DFT results

crystal & space group & theory & bulk modulus B [GPa] \\
\hline
BiCe20O42 & P-3 & DFT-r2SCAN & 189 \\
Zr3LaC2N2 & R-3m & DFT-r2SCAN & 209 \\
In2BiO3F3 & Pnma & r2SCAN+rVV10 & 100 \\
SnSbF5 & Cc & DFT-r2SCAN & 14 \\
CuCa7Sr8O16 & P1 & DFT-r2SCAN & 95 \\
Bi3Sb2Te2 & C2/m & r2SCAN+rVV10 & 39 \\
V2Si4O13 & C2 & r2SCAN+U & 32 \\
AlGe14Si & F-43m & DFT-r2SCAN & 70 \\
Hf2NbMo2C4H & C2/m & DFT-PBEsol & 262 \\
Sc3Zr3Ni2 & Amm2 & DFT-r2SCAN & 86 \\
Pd3Mg4Sb4 & P-43m & DFT-r2SCAN & 73 \\
Os3ReScHo & R3m & DFT-r2SCAN & 233 \\
Ga2Ni2YCa & P4mm & DFT-r2SCAN & 67 \\
ScMg2Sr2LiN4 & P21 & DFT-r2SCAN & 93 \\
Cu4PtCa & P-6m2 & DFT-r2SCAN & 120 \\
MnCe2N3 & Immm & r2SCAN+rVV10 & 159 \\
Be3Zn2Si5N10 & I-4 & DFT-r2SCAN & 227 \\
YNi11Si & C2/m & DFT-r2SCAN & 180 \\
Cu16O7N & I-43m & DFT-r2SCAN & 129 \\
LiGeSi2As3 & C2/m & r2SCAN+rVV10 & 33 \\
SnNi3 & Pmmn & DFT-r2SCAN & 187 \\
ordered Hf0.5Zr0.5Ni & Pmc21 & DFT-r2SCAN & 152 \\
LaNi9Ge4 & I4/mcm & DFT-r2SCAN & 173 \\
Zr3O3N2 & Cm & DFT-r2SCAN & 188 \\
orthorhombic yttrium tungstate & - & DFT-r2SCAN & 34 \\
Cd2YbCa2As2Se2 & R-3m & DFT-r2SCAN & 54 \\
Mn7RbGe2 & Cmcm & DFT-r2SCAN & 31 \\
Au7Cu11Si2 & C2/m & DFT-r2SCAN & 158 \\
WCs3AsSe3 & Pnma & DFT-r2SCAN & 15 \\
GeSi2O6 & C2 & DFT-r2SCAN & 42 \\
CuNi3Mg2 & R-3m & DFT-r2SCAN & 129 \\
HfPb3O8 & P2/c & DFT-r2SCAN & 143 \\